Calculated properties

Cl-terminated m-HfO₂(1̄11) (9.2 Cl nm⁻²), reaction Hf* + 4 Cl* + 2 H2O(g) → Hf vacancy + HfCl2(OH)2(g) + 2 HCl(g) at a top Hf atom (originally bonded to 4 O and 3 Cl), surface area of 1.31 nm² per cell
functional: ωB97M-V//r2SCAN+rVV10
remark: r2SCAN+rVV10 missed its lab check on which materials etch; includes the strain of a crowded layer; may include a rearrangement of the surface
overall reaction energy per atom removed: 2.24 eV

F_O in amorphous In-Ga-Zn-O (In:Ga:Zn = 2:3:1), EF = E_CBM, μ referenced to ½F₂ and ½O₂
functional: HSE06
remark: a learned potential made the glass; not checked against measurements
standard deviation over sites of the formation energy (charge +1): 0.41 eV

bixbyite In₂O₃ [Ia3̄], pair made of molybdenum incorporated on the indium sublattice and an oxygen self-interstitial (Mo_In–Oᵢ), most favourable atomic arrangement for each defect charge
functional: HSE06
remark: not checked against measurements
transition level above valence band (+3/+1): 1.16 eV

NbBr₅* → NbBr₄* + Br* on H-precovered, Si-terminated NbSi₂(101̄2) (9.8 H/nm²), in-plane cell area 1.53 nm²
functional: harmonic transition-state theory on RPBE//rev-vdW-DF2
remark: the surface itself rearranges; the layer rearranges into a higher form than its reference, and a lower one may exist; it may split as it lands; may be too fast, as any rise to the separated fragments isn't counted; the reactant is unbound in this method, so this means little
log10 of the forward rate constant in s⁻¹ (200 °C): 11.5
log10 of the forward rate constant in s⁻¹ (300 °C): 11.8
log10 of the forward rate constant in s⁻¹ (400 °C): 11.9

ZnF₂(110) plus one ZnF₂ unit, ligand transfer F* + AlCl(CH3)2 → CH3* + AlFCl(CH3), which hands CH3 to the added Zn atom (originally bonded to 5 F), surface area of 1.65 nm² per cell
functional: transition-state theory on ωB97M-V//r2SCAN+rVV10
remark: r2SCAN+rVV10 missed its lab check on barriers; a higher saddle may lie on the way; a surface atom is also pulled from its site; the products lie above the transition state
log10 of the rate constant of crossing the barrier in s⁻¹ (from the adsorbed state, 150 °C): 9.0
log10 of the rate constant of crossing the barrier in s⁻¹ (from the adsorbed state, 250 °C): 9.7
log10 of the rate constant of crossing the barrier in s⁻¹ (from the adsorbed state, 350 °C): 10.3

amorphous SiO₂ surface model (OH coverage = 4.1 nm⁻²), band of the Hf-N stretch of N bonded to two C and Hf (the highest in wavenumber of 3 such; one mode per cell) at the reacting site after the step O-H* + Hf(NEtMe)4 → O-Hf(NEtMe)3* + HNEtMe, in-plane cell area of 1.5 nm²
functional: rev-vdW-DF2
remark: one small patch, and a learned potential made the glass; the product may have lower forms
mean length of the stretching bonds: 2.010 Å

1T-HfS2 [P-3m1], Pb on Hf's site
functional: HSE06
remark: spin-orbit coupling matters here, and is left out; a charge may not be stable
transition level above valence band (-1/-2): 0.95 eV
transition level below conduction band (-1/-2): 0.91 eV

surface reaction CH₃OH(ads) + O(ads) → CH₃O(ads) + OH(ads) on Mo(110) bearing 10.7 preadsorbed O per nm², in-plane cell area 1.12 nm²
functional: harmonic transition-state theory on RPBE//rev-vdW-DF2
remark: the layer rearranges into a lower form than its reference; the layer has a lower arrangement that the search missed; the layer rearranges into a higher form than its reference, and a lower one may exist
log10 of the backward rate constant in s⁻¹ (300 °C, per site at unit coverages): 1.9

amorphous In-Zn oxide (In:Zn = 1:2), O atom (bonded to 1 In and 3 Zn; 3.38 Å from the defect) at an O vacancy holding one H (charge +1; as H on metal; the missing O was bonded to 4 Zn; nearest metals Zn at 1.9 Å, Zn at 1.9 Å, Zn at 2.4 Å, Zn at 3.1 Å and Zn at 3.2 Å)
functional: r2SCAN
remark: such values missed their lab check; a learned potential made the glass
quadrupole coupling C_Q of ¹⁷O: -3.46 MHz
field-gradient asymmetry η: 0.85

N dangling bond (backed by two Si) with added H near the interface of Si₃N₄ on the polar faces of GaN, a-Si₃N₄/GaN(0001) Ga-face, interface 1, 3.3 Å into the a-Si₃N₄
functional: HISS
remark: one site in one model; shallow levels aren't counted; a lower structure may be missing; a form with H as a separate proton is probably lower
stable charge across the gap of GaN: 0.00 e

vacant oxygen site near the boundary between (112̄0)-oriented ZnO and its amorphous Al₂O₃ overlayer, ZnO side of interface 1, depth 3.8 Å, 4 Zn first neighbours
functional: HSE06
remark: one site in one model
net spin moment (charge state +2): 0.00 μB
shortest distance across the vacancy, Zn-Zn (charge state +2): 3.97 Å

gaseous SiH2Ph, name: dihydrido(phenyl)silicon
functional: binary-encounter-Bethe (BEB) theory on G0W0 levels//ωB97X-D3(BJ)
remark: not checked against measurements
total electron-impact ionization cross section at 50 eV: 17.8 Å²
total electron-impact ionization cross section at 70 eV: 18.4 Å²
total electron-impact ionization cross section at 100 eV: 17.6 Å²
total electron-impact ionization cross section at 200 eV: 13.5 Å²
total electron-impact ionization cross section at 500 eV: 7.76 Å²
total electron-impact ionization cross section at 1000 eV: 4.66 Å²